Simulation summary

| compound | symmetry | system | method | remark | result |
|---|---|---|---|---|---|
| La2ScAlO6 | R-3 | -1.6% biaxial strain in the (0001) plane | SevenNet-0 (machine-learned potential) | - | energy difference ΔE with respect to the unstrained lattice 6.513 meV/atom; mean biaxial stress (tension positive) -5.317 GPa |
| Hf$_{2}$ZrTiO$_{8}$ | Pm, #6 | -3.6% [001] uniaxial strain, lateral dimensions fixed | PET-OMAD-S+D3(BJ) (machine-learned potential) | - | energy difference ΔE with respect to the unstrained lattice 10.69 meV/atom; uniaxial stress (tension positive) -8.866 GPa |
| tetragonal perovskite BTO | - | ε$_{biax}$ = -0.5% in the (100) plane | WC | - | energy difference ΔE with respect to the unstrained lattice 0.540 meV/atom; mean biaxial stress (tension positive) -1.380 GPa |
| Ta$_{2}$PdS$_{6}$ | - | 2D form, +1.5% equibiaxial in-plane strain | PET-OMAD-S (machine-learned potential) | - | energy difference ΔE with respect to the unstrained lattice 4.921 meV/atom; average in-plane stress σ$_{2D}$ (+ tensile, − compressive) 1.584 N/m |
| MnFe2Ni3 | C2/m | -3% uniaxial strain along [100] | MACE-MPA-0 (machine-learned potential) | - | energy difference ΔE with respect to the unstrained lattice 6.494 meV/atom; uniaxial stress (tension positive) -5.885 GPa |
| wurtzite AlN | P63mc | -1.5% biaxial strain in the (0001) plane | MEAM (force field) | - | energy difference ΔE with respect to the unstrained lattice 5.476 meV/atom; mean biaxial stress (tension positive) -5.725 GPa |
| YScInN$_{3}$ | P3m1, #156 | ε$_{biax}$ = -3% in the (0001) plane | PET-OMAD-S (machine-learned potential) | - | energy difference ΔE with respect to the unstrained lattice 29.68 meV/atom; mean biaxial stress (tension positive) -13.10 GPa |
| TiSn$_{2}$S$_{5}$Se | P3m1, #156 | uniaxial [0001] strain of +0.75% | MACE-MPA-0+D3(BJ) (machine-learned potential) | - | energy difference ΔE with respect to the unstrained lattice 0.126 meV/atom; uniaxial stress (tension positive) 0.244 GPa |
| WMo$_{3}$S$_{6}$Te$_{2}$ | Imm2, #44 | ε$_{biax}$ = -1.5% in the (010) plane | r2SCAN+D3(BJ) | - | energy difference ΔE with respect to the unstrained lattice 7.375 meV/atom; mean biaxial stress (tension positive) -3.882 GPa |
| Al5P2As3 | I-4m2 | -2% uniaxial strain along [100] | PBEsol | - | energy difference ΔE with respect to the unstrained lattice 3.224 meV/atom; uniaxial stress (tension positive) -2.337 GPa |
| MgZnBi4O12 | Pm | +1.6% biaxial strain in the (001) plane | PET-OMat-S+D3(BJ) (machine-learned potential) | - | energy difference ΔE with respect to the unstrained lattice 4.211 meV/atom; mean biaxial stress (tension positive) 2.954 GPa |
| Co$_{2}$GeSi | P2$_{1}$, #4 | ε$_{biax}$ = -1.6% in the (100) plane | PBEsol | - | energy difference ΔE with respect to the unstrained lattice 6.828 meV/atom; mean biaxial stress (tension positive) -6.135 GPa |
| Hg$_{2}$SSe | P3m1, #156 | +1.5% [0001] uniaxial strain, lateral dimensions fixed | LDA | - | energy difference ΔE with respect to the unstrained lattice 1.685 meV/atom; uniaxial stress (tension positive) 1.438 GPa |
| Li2PdO2 | Immm | +1% biaxial strain in the (100) plane | PET-OMat-S (machine-learned potential) | - | energy difference ΔE with respect to the unstrained lattice 1.009 meV/atom; mean biaxial stress (tension positive) 1.518 GPa |
| GeSi$_{3}$ | P2/m, #10 | uniaxial [100] strain of -1% | Tersoff (force field) | - | energy difference ΔE with respect to the unstrained lattice 1.072 meV/atom; uniaxial stress (tension positive) -1.663 GPa |
| TiSiO$_{4}$ (titanium orthosilicate) | Cmmm, #65 | +2.4% [100] uniaxial strain, lateral dimensions fixed | MACE-MPA-0 (machine-learned potential) | - | energy difference ΔE with respect to the unstrained lattice 7.929 meV/atom; uniaxial stress (tension positive) 11.06 GPa |
| wurtzite GaN | P63mc | +2.4% biaxial strain in the (11-20) plane, other dimensions held | PET-MAD-S 1.6+D3(BJ) (machine-learned potential) | - | energy difference ΔE with respect to the unstrained lattice 18.06 meV/atom; mean biaxial stress (tension positive) 10.16 GPa |
| Na3MnCPO7 | P21/m | +2% uniaxial strain along [001], other dimensions held | MACE-MPA-0 (machine-learned potential) | - | energy difference ΔE with respect to the unstrained lattice 1.731 meV/atom; uniaxial stress (tension positive) 2.143 GPa |
| anatase-type ZrO2 | I41/amd | -0.5% uniaxial strain along [001] | rigid-ion Morse (force field) | - | energy difference ΔE with respect to the unstrained lattice 0.201 meV/atom; uniaxial stress (tension positive) -0.903 GPa |
| rock salt lead telluride | Fm-3m, #225 | uniaxial [111] strain of -0.75% | CHGNet 0.3.0 (machine-learned potential) | - | energy difference ΔE with respect to the unstrained lattice 0.077 meV/atom; uniaxial stress (tension positive) -0.092 GPa |
| Al$_{4}$HfZrC$_{5}$ | R3m, #160 | ε$_{biax}$ = -1.5% in the (0001) plane | PET-OMat-S (machine-learned potential) | - | energy difference ΔE with respect to the unstrained lattice 7.876 meV/atom; mean biaxial stress (tension positive) -7.198 GPa |
| KLiBi$_{2}$O$_{6}$ | R32, #155 | -3% [1-100] uniaxial strain, lateral dimensions fixed | CHGNet 0.3.0+D3(BJ) (machine-learned potential) | - | energy difference ΔE with respect to the unstrained lattice -2.970 meV/atom; uniaxial stress (tension positive) -3.345 GPa |
| Ge4S2SeTe | Pm | +2% biaxial strain in the (001) plane | LDA | - | energy difference ΔE with respect to the unstrained lattice 4.956 meV/atom; mean biaxial stress (tension positive) 1.916 GPa |
| Ti$_{2}$CN | R-3m, #166 | biaxially strained by +3% in the (0001) plane, cell otherwise fixed | GFN1-xTB (tight binding) | - | energy difference ΔE with respect to the unstrained lattice 29.98 meV/atom; mean biaxial stress (tension positive) 15.25 GPa |
| TaNbCo4 | F-43m | -2.4% uniaxial strain along [001] | PET-OMat-S (machine-learned potential) | - | energy difference ΔE with respect to the unstrained lattice 5.953 meV/atom; uniaxial stress (tension positive) -6.271 GPa |
| ScLuO$_{3}$ | P3m1, #156 | ε$_{biax}$ = +1.2% in the (0001) plane | PBE | doubtful | energy difference ΔE with respect to the unstrained lattice 2.959 meV/atom |
| CaCu$_{2}$O$_{4}$ | I4$_{1}$/a, #88 | ε$_{biax}$ = -3% in the (001) plane | r²SCAN | - | energy difference ΔE with respect to the unstrained lattice 14.77 meV/atom; mean biaxial stress (tension positive) -7.126 GPa |
| TaMoCo$_{6}$ | P4/mmm, #123 | biaxially strained by +4.5% in the (001) plane, cell otherwise fixed | EAM (force field) | - | energy difference ΔE with respect to the unstrained lattice 54.97 meV/atom; mean biaxial stress (tension positive) 14.43 GPa |
| InAl$_{2}$As$_{3}$ | P3m1, #156 | biaxially strained by -3% in the (0001) plane, cell otherwise fixed | MACE-MPA-0 (machine-learned potential) | - | energy difference ΔE with respect to the unstrained lattice 25.07 meV/atom; mean biaxial stress (tension positive) -5.719 GPa |
| K$_{3}$Na$_{2}$Cl$_{5}$ | Immm, #71 | +1% [010] uniaxial strain, lateral dimensions fixed | PBE | - | energy difference ΔE with respect to the unstrained lattice 0.364 meV/atom; uniaxial stress (tension positive) 0.382 GPa |
| CoPd | P3m1, #156 | +1.5% [1-100] uniaxial strain, lateral dimensions fixed | MACE-MPA-0 (machine-learned potential) | - | energy difference ΔE with respect to the unstrained lattice 2.448 meV/atom; uniaxial stress (tension positive) 3.812 GPa |
| monoclinic hafnia | - | ε$_{biax}$ = -4.5% in the (010) plane | PET-MAD-S 1.6 (machine-learned potential) | - | energy difference ΔE with respect to the unstrained lattice 39.60 meV/atom; mean biaxial stress (tension positive) -12.98 GPa |